Computed values

Q: What does HSE06 hybrid DFT give for an O atom (bonded to 2 Si at 1.61 to 1.64 Å with an angle of 164°; 4.3 Å from the defect's centre; 0.6 Å into the amorphous SiO2 from the interface) at a Si vacancy with added 2 H (charge +2; 2.9 Å into the Si from the interface) in a stack of SiO2/Si(001) stack (structure 3) (remark: one small model of the interface; atoms move off their sites)?
A: The intrinsic-atomic-orbital (IAO) charge of O (ground state) is -0.89 e.

Task: estimate the HSE06 hybrid DFT result for an O atom (bonded to 3 Hf at 2.04 to 2.10 Å; 2.5 Å from the defect's centre; 3.3 Å into the amorphous HfO2 from the SiO2/HfO2 interface nearest the channel's upper face) at an O vacancy (charge 0; 1.1 Å into the amorphous HfO2 from the SiO2/HfO2 interface nearest the channel's upper face) in a stack of HfO2/SiO2/Si(001) (remark: one small model of the interface).
Answer: intrinsic-atomic-orbital (IAO) charge of O (ground state) -0.73 e

Q: What does HSE06 hybrid DFT give for an O atom (bonded to 1 C at 1.45 Å and 1 Si at 1.67 Å with an angle of 118°; 2.2 Å from the defect's centre; 0.5 Å into the amorphous SiO2 from the interface) at an O vacancy (charge +1; spin moment 1 μB; 0.6 Å into the amorphous SiO2 from the interface) in a stack of SiO2/4H-SiC(11-20) interface (remark: one small model of the interface)?
A: The intrinsic-atomic-orbital (IAO) charge of O (ground state) is -0.58 e.